Computed values

According to rev-vdW-DF2 on r2SCAN+rVV10 geometries, the reaction Si-C + HF → Si-F + H-C of one molecule with one Si-C bond in a-SiBCN containing 8 at.% H (Si28B24N54C8H10 cell) (for a single 1.82 Å bond selected for its low transition-state energy, attacked Si coordinated by 3 N and 1 C, leaving C by 1 B and 2 Si at 106° and 133° to that bond) (remark: not checked against measurements; the glass is a bond-switching model; other bonds change too; this glass's gap and easiest reactions may be those of defects; counted from a lower form of the glass) has a relative energy ΔE of the reactant complex (free gas + empty glass = 0) of -0.70 eV.
At the PBEsol + Landauer transport level, the Σ27 (115)[1-10] symmetric tilt grain boundary in bcc W (remark: the same calculation in r2SCAN missed its lab check) shows an areal resistance of 1.16 fΩ m², a mean electron reflectance of 52.5 % and a ballistic Landauer conductance per unit area of 0.4536 ×10¹⁵ S/m².
According to r2SCAN+rVV10, the reaction Al(PMe3)* + PMe3(g) → Al(PMe3)2* at a top Al atom (originally bonded to 3 F and 3 O) on F-terminated α-Al2O3(0001) (10.2 F/nm²) (1.37 nm² cell of a rebuilt version of the surface) (remark: not checked against measurements; a state may be metastable; the starting site has a lower form; the surface has many rebuilt forms, and lower ones may exist) has a reaction energy of ligand uptake of -0.14 eV.
According to transition-state theory on ωB97M-V//r2SCAN+rVV10, the reaction Ru(dmbd)(CO)2* + H2 → Ru(dmbd)(CO)(H2)* + CO (with the co-reactant's H-H bond parted) on amorphous Si3N4 with 4.3 NH2 and 4.3 NH per nm², carrying the product of Ru(dmbd)(CO)3 → Ru(dmbd)(CO)2* + CO (1.16 nm² supercell, gas pressure 10 Pa) (remark: not checked against measurements; its edge-sharing tetrahedra may be unusually reactive; one patch of a glass that a learned potential made; the ligand could probably leave far faster unaided; the slab has a lower form; with estimated vibrations) has a log10 of net reaction events per site per second at 150 °C, disregarding competing reactions of -19.8, a log10 of net reaction events per site per second at 250 °C, disregarding competing reactions of -15.5, a log10 of net reaction events per site per second at 350 °C, disregarding competing reactions of -12.6 and a log10 of net reaction events per site per second at 450 °C, disregarding competing reactions of -10.5.
At the DFT-PBEsol level, polar o-HfO2 with 3.12% of the cations replaced by Ba and 1.56% of the O sites left vacant as compensation ((001) film, biaxial strain ε = +1%, one quasi-random cation arrangement in a Hf31BaO63 cell) (remark: not checked against measurements) shows an a-axis lattice constant of 5.301 Å, a cell parameter b of 5.071 Å and a unit-cell parameter c of 5.038 Å.
According to DD-r2SCAN, interstitial C in monoclinic HfO2 (P21/c) (net spin 0 μB at charge 0 and 1 μB at charge -1, in a metastable form at charge 0) (remark: a lower electronic state was found; one charge is never the lowest (negative U); such barriers missed their lab check, and real ones can be far lower) has an E_b,n (classical, CC diagram, q = 0 before capture) of 0.19 eV and an E_b (Marcus), electron capture, q = 0 of 0.14 eV.
According to ωB97M-V//r2SCAN+rVV10, CF4 adsorbed on bare Cu2O(111) (coverage 0.81 per nm², intact) (remark: not checked against measurements; the surface is metastable, as it has a lower form) has a binding energy to the surface (negative if bound) of -0.24 eV.
According to DFT-r2SCAN, an O atom (bonded to 3 In and 1 Zn; 3.87 Å from the defect) at an O vacancy (charge 0; the missing O was bonded to 2 In, 1 Ga and 1 Zn; nearest metals Zn at 1.4 Å, In at 2.3 Å, In at 2.4 Å, Ga at 2.4 Å and Zn at 3.5 Å) in a-In–Ga–Zn–O with cation ratio In:Ga:Zn = 2:1:1 (remark: not checked against measurements; a learned potential made the glass; it may ionize in a larger cell; with the core hole its sign may differ) has an initial-state contribution to the O 1s binding energy shift from the average over O atoms in the defect-free film of 0.19 eV and an initial-state ΔBE(O 1s) vs. the same atom without the defect of -0.31 eV.
At the DFT-PBEsol level, interstitial In diffusion in MgO (path: the lowest for long-range travel, charge +1) (remark: a rival form or path lies close; not checked against measurements) shows a minimum eigenvalue of ΔP_ij = P_ij(saddle) − ⟨P_ij(ground state)⟩, averaged over orientations, P being the elastic dipole tensor (positive for expansion) of -11.6 eV, a ΔP_2 (ΔP_1 ≤ ΔP_2 ≤ ΔP_3), principal values of the saddle-point elastic dipole minus the orientation-averaged ground-state dipole, positive = expansive of 6.6 eV and a largest principal value of the saddle-point elastic dipole tensor relative to the orientationally averaged ground-state dipole tensor (positive for lattice expansion) of 14.0 eV.
According to PBE0-D3(BJ)//ωB97X-D3(BJ), ion-pair production in the gas phase (e + IrOBr4 → IrOBr3⁺ + Br⁻ + e) (remark: not checked against measurements) has a 0 K thermochemical threshold energy of 7.15 eV.
At the PBEsol + transition-state theory with r2SCAN vibrations level, Al on Zr's site paired with one Zr vacancy in Zr3Al (Pm-3m) (remark: the same calculation in r2SCAN missed its lab check on diffusion in compounds) shows a log10 D_d (D_d in cm²/s, diffusivity of the defect itself, T = 300 °C) of -11.3.
At the r2SCAN+rVV10 level, the reaction Si-O + H2O → Si-OH + H-O of one molecule with one Si-O bond in glassy HfSiO4 (typical-bond average, N = 3) (remark: this method missed its lab check on reaction energies; a learned potential made the glass; the search is unsure in glasses with a metal; at some sites the attacked bond doesn't fully break) shows a reaction energy relative to the gas-phase molecule and the pristine glass (negative = exothermic) of 0.12 eV.
At the PBE0-D3(BJ)//ωB97X-D3(BJ) level, the gas-phase ion-pair formation e⁻ + MoCp(allyl) → Mo(allyl)⁺ + Cp⁻ + e⁻ (remark: not checked against measurements; a ground state's spin is unsure) shows a 0 K thermochemical threshold energy of 8.39 eV.
At the scalar-relativistic PBE0 level, a pair of neutral S and Zr atoms in vacuum (lowest electronic state found, relative to the separated-atom limit) (remark: not checked against measurements) shows an energy relative to the separated atoms at R = 0.5 Å of 1211.2 eV, an energy relative to the separated atoms at R = 0.6 Å of 690.1 eV, an energy relative to the separated atoms at R = 0.7 Å of 427.9 eV, an energy relative to the separated atoms at R = 0.8 Å of 277.1 eV, an energy relative to the separated atoms at R = 0.9 Å of 180.2 eV and an energy relative to the separated atoms at R = 1 Å of 116.0 eV.
According to r2SCAN+rVV10, Hf in place of Al at the 180° domain wall on (10-10) in wurtzite AlN (the zigzag inversion boundary IDB*, at +4% biaxial strain across the polar axis, charge +1, one defect per 94 Å² of wall, wall moving held flat) (remark: not checked against measurements; uncorrected for its images' field, which can attract the wall) has an energy barrier for the domain wall to step through the defect in the easier direction of 1.748 eV, an E_a for the wall step through the defect, harder direction of 1.828 eV, an overall migration barrier of the domain wall past the defect in the easier direction of 2.121 eV and an overall energy barrier for the domain wall to pass the defect, harder direction of 2.154 eV.
At the DFT-HSE06 level, substitutional As on the Se site in freestanding 1T-ZrSe2 monolayer (remark: a carrier spreads over the cell; such sites, shapes and spins missed their lab check) shows a μ_spin, net, at charge 0 of 1 Bohr magnetons, a shortest As–Zr bond length, charge state 0 of 2.63 Å and a net Bader charge of As in the 0 charge state of -1.10 e.
At the r2SCAN ΔSCF on r2SCAN+rVV10 geometries level, a Mo atom (in Cl4MoO; bonded to O and 4 Cl, and to O of the surface) of reacted MoOCl4 (inserted into a surface Si-O bond) on dehydrated amorphous SiO2 with strained, exposed Si sites and 1.4 free OH/nm² (areal coverage of 0.69 per square nanometer) (remark: its lab check passed, but had no case like this; one small patch, and a learned potential made the glass; the surface is metastable, as it has a lower form; its calibration, in a metal, may not carry over; other products may be lower; less sure, as electrons probably drifted into a level that the hole pulls down; functionals disagree widely; less sure for a transition metal in a compound) shows a Mo 3d5/2 binding energy (referenced to the vacuum level of the adsorbate-free surface, calibrated to one measured line) of 239.40 eV.
According to HSE06 on r2SCAN geometries, an O atom (bonded to 2 In and 1 Zn; 3.39 Å from the defect) at an O vacancy (charge 0; the missing O was bonded to 1 In and 3 Zn; nearest metals In at 1.4 Å, Zn at 1.7 Å, Zn at 2.1 Å, Zn at 2.4 Å and Ga at 3.7 Å) in amorphous InGaZnO4 (cooled at 270 K/ps) (remark: such values missed their lab check; a learned potential made the glass) has a ¹⁷O quadrupole coupling constant (C_Q) of 4.56 MHz.
According to DFT-r2SCAN, Ru at the bcc Mo Σ5 (210)[001] symmetric tilt GB (area per solute atom of 0.89 nm²) (remark: this method missed its lab check) has a segregation energy at the most stable site, relative to a substitutional site in bulk Mo (negative = favorable segregation) of -0.97 eV.
According to DFT-r2SCAN, an O atom (bonded to 2 In and 1 Ga; 3.78 Å from the defect) at an O vacancy holding two H (charge 0; as two H on metals; the missing O was bonded to 2 In and 2 Ga; nearest metals Ga at 2.1 Å, In at 2.1 Å, Ga at 2.2 Å, In at 2.5 Å and Ga at 3.3 Å) in a-InGaO (In:Ga = 3:1) (remark: such values missed their lab check; a learned potential made the glass) has a ¹⁷O quadrupole coupling constant (C_Q) of 5.21 MHz and an asymmetry η_Q of the quadrupole coupling tensor of 0.41.
At the DFT-r2SCAN level, wurtzite ZnO with Be on 8.33% of the cation sites (stress-free, one quasi-random Zn44Be4O48 cell) (remark: not checked against measurements) shows a clamped static relative permittivity perpendicular to the c axis of 8.72 and a static dielectric constant along c at fixed strain of 9.59.
According to DFT-HSE06, O-site Cl in amorphous In-Zn mixed oxide ([In]:[Zn] = 1:5) (oxygen position formerly bound to four zinc atoms at 1.96, 1.99, 2.01 and 2.09 Å, Fermi level at the bottom of the conduction band, relative to half a molecule each of Cl2 and O2) (remark: a learned potential made the glass; not checked against measurements; one site in one model) has a charged-state formation energy (q = +1) of 1.53 eV.
At the ωB97M-V/SMD//B3LYP-D4 level, the third transition state in the aqueous cleavage of the Si-N bond of Si(NH2)2(OH)-NH2 (a cluster model of silicon nitride) by F⁻ (3 further explicit waters, etchant at 1 mol/L, associative path; at this point: Si-N breaks and H transfer) shows a WBI of the Si–N bond to the leaving group of 0.12, an IAO-derived charge of the silicon center of 1.86 e and an intrinsic atomic orbital (IAO) charge of the departing nitrogen of -0.85 e.
According to DD-PBE0 on HSE06 geometries, Ga_{Si}-Fe_{i} in Si (charge +1, spin 2, about Cs symmetry, nucleus: Si with 3 Si at 2.35 to 2.37 Å, 1 Ga at 2.44 Å and 1 Fe at 2.81 Å, 2.81 Å from the atom with the most spin) (remark: the isotropic part lacks core polarization) has a ²⁹Si isotropic hyperfine coupling constant of -9.07 MHz and an anisotropic part b of the silicon-29 hyperfine interaction (where A∥ = a + 2b) of -0.90 MHz.
According to HSE06 on r2SCAN geometries, an O atom (bonded to 2 In, 1 Ga and 1 Zn; 2.47 Å from the defect) at an O vacancy (charge 0; the missing O was bonded to 1 Ga and 2 Zn; nearest metals Ga at 1.6 Å, Zn at 1.7 Å, Zn at 1.7 Å, Zn at 3.0 Å and Zn at 3.2 Å) in amorphous In-Ga-Zn oxide (In:Ga:Zn = 5:1:3) (remark: such values missed their lab check; a learned potential made the glass) has a ¹⁷O quadrupole coupling constant (C_Q) of -2.86 MHz.
According to rev-vdW-DF2//r2SCAN+rVV10, the reaction Ni(CH3)* + Cl* → Ni vacancy + NiCl(CH3)(g) at a top Ni atom (originally bonded to 5 Cl) on NiCl2(10-14) slab (1.44 nm² surface cell) (remark: not checked against measurements; another spin state is close in energy; its electronic state is in doubt) has an E_des of the etch product of 2.43 eV.
According to B2GP-PLYP-D3(BJ)//ωB97X-D3(BJ), the gas-phase dissociative ionization e⁻ + SiF2(OtBu) → SiF2 + OtBu⁺ (rearranged) + 2 e⁻ (remark: not checked against measurements) has a 0 K thermochemical threshold energy of 8.86 eV.
At the r2SCAN + Boltzmann transport with a constant relaxation time level, LaCuSn (P63/mmc) (after r2SCAN structural relaxation) (remark: this method missed its lab check on Hall coefficients for a constant mean free path; the mean Hall coefficient's sign depends on the scattering that is assumed; so anisotropic that a polycrystal's value can lie far from the mean) shows an ordinary low-field Hall coefficient R_H for B ∥ a at 295 K (negative for electrons) of 34.0 ×10⁻¹⁰ m³/C, a weak-field ordinary Hall constant at 295 K for a c-axis field (positive if hole-like) of 31.9 ×10⁻¹⁰ m³/C and a direction-averaged ordinary low-field Hall coefficient R_H at 295 K (negative for electrons) of 33.3 ×10⁻¹⁰ m³/C.
According to HSE06 on r2SCAN+rVV10 geometries, polar orthorhombic (Pca21) ZrO2 with Y on 6.25% of the cation sites and Nb on 6.25% of the cation sites ((001) film at 0% biaxial strain, one quasi-random Zr28Y2Nb2O64 cell, uniform polarization reversal through the tetragonal structure) has a theoretical band gap E_g (at the transition state) of 4.86 eV.
According to DFT-r2SCAN, (Ca, Nb)-codoped w-GaN with Ca on 16.7% and Nb on 8.33% of cation sites (fully relaxed, single Ga36Ca8Nb4N48 SQS) (remark: not checked against measurements) has a piezoelectric coupling coefficient k_t^2 of 3.2 %.
At the LAK on r2SCAN geometries level, an In atom (bonded to 5 O; 3.30 Å from the defect) at interstitial H (charge -1; as a hydroxyl; nearest metals Zn at 2.6 Å, Ga at 2.6 Å, Ga at 2.7 Å, In at 3.3 Å and In at 3.3 Å) in a-In–Ga–Zn–O with cation ratio In:Ga:Zn = 1:3:2 (remark: such values missed their lab check, which had only other elements; a learned potential made the glass; metals trap two of the electrons, and in HSE06 such forms are almost never as stable as charge +1) shows a nuclear quadrupole interaction constant C_Q(¹¹⁵In) of -200 MHz.
According to RPBE on rescaled r2SCAN geometries, a free-standing 1.84 nm thick (111) film of Al (Fm-3m) (8 atomic layers) (remark: not checked against measurements) has an energy ΔE above the bulk crystalline phase (T = 0 K) of 0.083 eV per atom and an excess energy normalized by the nominal surface area at 0 K of 0.74 J m-2.